| Compound | Symmetry | Functional | Result |
|---|---|---|---|
| ordered ScGa₀.₅Al₂.₅ | Pmmm | r2SCAN meta-GGA | incompressibility 93 GPa |
| Bi₂S₃ | P6₃mc | r²SCAN+rVV10 | magnetic moment 0.00 Bohr magnetons per atom |
| PF3 | Cmc21 | r²SCAN+rVV10 | formation energy -2.52 eV atom⁻¹ |
| MgBeBN | P3̄m1 | r2SCAN meta-GGA | formation energy -0.78 eV atom⁻¹ |